First-principles data

1. aqueous cleavage of the Si-Si bond of SiH(OH)-Si on an edge of a ten-atom silicon cage capped with H, as on a (100) face (a cluster model of silicon), by water (helped by NH3), 3 further explicit waters, etchant at 1 mol/L, direct path with no adduct: ωB97M-V/C-PCM//B3LYP-D4 (remark: this method missed its lab check) Gibbs energy of the reactant complex relative to the separated reactants (25 °C) 24.2 kJ/mol, Gibbs energy of the first transition state relative to the separated reactants (Si-O forms, Si-Si breaks and H transfer, 25 °C) 53.7 kJ/mol, Gibbs energy of the intermediate relative to the separated reactants (with the bond broken and a new group on the center, 25 °C) 19.4 kJ/mol, Gibbs energy of the second transition state relative to the separated reactants (H transfer, 25 °C) 39.5 kJ/mol, Gibbs energy of the product complex relative to the separated reactants (25 °C) -49.1 kJ/mol
2. H3O⁺ acid hydrolysis of the Si-H bond in Si(SiH3)F2-H in aqueous solution (Si cluster model), 3 further explicit waters, etchant at 1 mol/L, associative path: ωB97M-V/SMD//B3LYP-D4 (remark: this method missed its lab check; probably too high, as the hydronium must stay beside the bond) Gibbs energy of the reactant complex relative to the separated reactants (25 °C) 33.7 kJ/mol, Gibbs energy of the first intermediate relative to the separated reactants (adduct, 25 °C) 49.8 kJ/mol, Gibbs energy of the second intermediate relative to the separated reactants (adduct, 25 °C) 71.8 kJ/mol, Gibbs energy of the third transition state relative to the separated reactants (Si-H breaks and H transfer, 25 °C) 101.9 kJ/mol, Gibbs energy of the product complex relative to the separated reactants (25 °C) -50.4 kJ/mol
3. Si–Ge bond cleavage in Si(OH)3-Ge(GeH3)3 (a cluster model of SiGe) by F⁻ in aqueous solution, 3 further explicit waters, etchant at 1 mol/L, associative path: r2SCAN-D4/SMD//B3LYP-D4 (remark: this method missed its lab check) Gibbs energy of the reactant complex relative to the separated reactants (25 °C) 6.3 kJ/mol, Gibbs energy of the first transition state relative to the separated reactants (Si-F forms, 25 °C) 38.3 kJ/mol, Gibbs energy of the first intermediate relative to the separated reactants (adduct, 25 °C) 16.4 kJ/mol, Gibbs energy of the second transition state relative to the separated reactants (Si-Ge breaks, 25 °C) 15.6 kJ/mol, Gibbs energy of the second intermediate relative to the separated reactants (with the bond broken and a new group on the center, 25 °C) -27.0 kJ/mol, Gibbs energy of the third transition state relative to the separated reactants (H transfer, 25 °C) -7.9 kJ/mol
4. cleavage of the Ge-Ge linkage in the Ge cluster model GeH(OH)2-GeH3 by aqueous HF together with H3O⁺, 3 further explicit waters, etchant at 1 mol/L, its parts already together, associative path: r2SCAN-D4/SMD//B3LYP-D4 (remark: this method missed its lab check) Gibbs energy of the reactant complex relative to the separated reactants (25 °C) 9.2 kJ/mol, Gibbs energy of the first intermediate relative to the separated reactants (adduct, 25 °C) 60.8 kJ/mol, Gibbs energy of the second transition state relative to the separated reactants (Ge-Ge breaks, 25 °C) 153.7 kJ/mol, Gibbs energy of the second intermediate relative to the separated reactants (with the bond broken and a new group on the center, 25 °C) 142.6 kJ/mol, Gibbs energy of the third transition state relative to the separated reactants (2 H transfers, 25 °C) 137.7 kJ/mol, Gibbs energy of the product complex relative to the separated reactants (25 °C) 5.4 kJ/mol
5. aqueous etch step in which water, assisted by NH3, cleaves the Si-Si bond of the Si cluster model SiF3-SiH3, 3 further explicit waters, etchant at 1 mol/L, associative path: LC-ωPBE-D3(BJ)/SMD//B3LYP-D4 (remark: this method missed its lab check) Gibbs energy of the reactant complex relative to the separated reactants (25 °C) 29.0 kJ/mol, Gibbs energy of the first transition state relative to the separated reactants (Si-O forms and 2 H transfers, 25 °C) 31.4 kJ/mol, Gibbs energy of the first intermediate relative to the separated reactants (adduct, 25 °C) -32.8 kJ/mol, Gibbs energy of the second transition state relative to the separated reactants (Si-Si breaks, 25 °C) 58.3 kJ/mol, Gibbs energy of the second intermediate relative to the separated reactants (with the bond broken and a new group on the center, 25 °C) 43.9 kJ/mol, Gibbs energy of the third transition state relative to the separated reactants (2 H transfers, 25 °C) 42.1 kJ/mol
6. the aqueous cleavage of the In-N bond of In(OH)2(H2O)-NHIn(OH)2(H2O) (a cluster model of InN) by F⁻, 3 further explicit waters, etchant at 1 mol/L, a path on which the metal first binds the new group: PBE0-D3(BJ)/SMD//B3LYP-D4 (remark: this method missed its lab check; includes the metal's uptake of water; the metal may hold too few waters; forms with a further bridge, which can be much lower, were left out) Gibbs energy of the reactant complex relative to the separated reactants (25 °C) -9.3 kJ/mol, Gibbs energy of the first transition state relative to the separated reactants (In-F forms, 25 °C) 18.3 kJ/mol, Gibbs energy of the second transition state relative to the separated reactants (In-N breaks, 25 °C) 41.6 kJ/mol, Gibbs energy of the product complex relative to the separated reactants (25 °C) -23.6 kJ/mol
7. Cd(OH)(H2O)2–SH + H2O (aqueous Cd–S cleavage, CdS cluster model), 3 further explicit waters, in pure water, hydrolysis: ωB97M-V/SMD//B3LYP-D4 (remark: this method missed its lab check; includes the metal's uptake of water; the metal may hold too few waters) Gibbs energy of the reactant complex relative to the separated reactants (25 °C) -4.8 kJ/mol, Gibbs energy of the transition state relative to the separated reactants (Cd-S breaks, 25 °C) 58.6 kJ/mol, Gibbs energy of the product complex relative to the separated reactants (25 °C) 57.2 kJ/mol
8. the aqueous cleavage of the Ge-O bond of Ge(OH)3-OGe(OH)3 (a cluster model of GeO2) by H3PO4, 6 further explicit waters, etchant at 1 mol/L, associative path: PBE0-D3(BJ)/SMD//B3LYP-D4 (remark: this method missed its lab check) Gibbs energy of the reactant complex relative to the separated reactants (25 °C) 6.7 kJ/mol, Gibbs energy of the first transition state relative to the separated reactants (Ge-O forms, 25 °C) 37.3 kJ/mol, Gibbs energy of the first intermediate relative to the separated reactants (adduct, 25 °C) 28.9 kJ/mol, Gibbs energy of the second intermediate relative to the separated reactants (adduct, 25 °C) 26.4 kJ/mol, Gibbs energy of the product complex relative to the separated reactants (25 °C) 0.2 kJ/mol
9. In-P bond breaking by HF(aq) in InP modeled as an In(OH)2(H2O)-PH2 cluster, 2 further explicit waters, etchant at 1 mol/L, a path on which the metal first binds the new group: ωB97M-V/C-PCM//B3LYP-D4 (remark: this method missed its lab check; includes the metal's uptake of water; the metal may hold too few waters) Gibbs energy of the reactant complex relative to the separated reactants (25 °C) -9.2 kJ/mol, Gibbs energy of the first transition state relative to the separated reactants (H transfer, 25 °C) 60.4 kJ/mol, Gibbs energy of the first intermediate relative to the separated reactants (with the bond whole and no new group other than water on the metal, 25 °C) 15.8 kJ/mol, Gibbs energy of the second transition state relative to the separated reactants (In-F forms and In-O breaks, 25 °C) 35.3 kJ/mol, Gibbs energy of the second intermediate relative to the separated reactants (with the bond whole and a new group other than water on the metal, 25 °C) -5.2 kJ/mol, Gibbs energy of the third transition state relative to the separated reactants (In-P breaks, 25 °C) 1.0 kJ/mol
10. the aqueous cleavage of the Si-O bond of SiF-O at a corner of the prism Si6O9, on the edge between its two triangles, whose other corners bear H (a cluster model of SiO2) by H3PO4, 3 further explicit waters, etchant at 1 mol/L, associative path: LC-ωPBE-D3(BJ)/SMD//B3LYP-D4 (remark: this method missed its lab check) Gibbs energy of the reactant complex relative to the separated reactants (25 °C) 27.9 kJ/mol, Gibbs energy of the first transition state relative to the separated reactants (Si-O forms, 25 °C) 47.2 kJ/mol, Gibbs energy of the first intermediate relative to the separated reactants (adduct, 25 °C) 33.3 kJ/mol, Gibbs energy of the second transition state relative to the separated reactants (Si-O forms and H transfer, 25 °C) 44.5 kJ/mol, Gibbs energy of the second intermediate relative to the separated reactants (adduct, 25 °C) 40.8 kJ/mol, Gibbs energy of the third intermediate relative to the separated reactants (adduct, 25 °C) 58.1 kJ/mol
11. oxidation of the In–As bond in the InAs cluster model In(OH)2(H2O)-AsH2 by H2O2 in aqueous solution, no further explicit waters, etchant at 1 mol/L, multistep oxidation: LC-ωPBE-D3(BJ)/SMD//B3LYP-D4 (remark: this method missed its lab check; includes the metal's uptake of water; the metal may hold too few waters) Gibbs energy of the reactant complex relative to the separated reactants (25 °C) 7.2 kJ/mol, Gibbs energy of the first transition state relative to the separated reactants (As-O forms, O-O breaks and H transfer, 25 °C) 145.7 kJ/mol, Gibbs energy of the first intermediate relative to the separated reactants (with the bond whole and no new group other than water on the metal after the oxidant has split, 25 °C) -245.0 kJ/mol, Gibbs energy of the second intermediate relative to the separated reactants (with the bond whole and no new group other than water on the metal after the oxidant has split, 25 °C) -268.0 kJ/mol, Gibbs energy of the third transition state relative to the separated reactants (In-O forms, 25 °C) -252.2 kJ/mol, Gibbs energy of the third intermediate relative to the separated reactants (with the bond whole and a new group other than water on the metal after the oxidant has split, 25 °C) -260.1 kJ/mol
12. Ge–O bond cleavage of the Ge(GeH3)3–OGeH3 cluster (native GeOx model) by HF2⁻ in water, 3 further explicit waters, etchant at 1 mol/L, associative path: ωB97M-V/C-PCM//B3LYP-D4 (remark: this method missed its lab check) Gibbs energy of the reactant complex relative to the separated reactants (25 °C) 32.3 kJ/mol, Gibbs energy of the intermediate relative to the separated reactants (adduct, 25 °C) 47.8 kJ/mol, Gibbs energy of the second transition state relative to the separated reactants (Ge-F forms, Ge-O breaks and H transfer, 25 °C) 72.1 kJ/mol, Gibbs energy of the product complex relative to the separated reactants (25 °C) 20.9 kJ/mol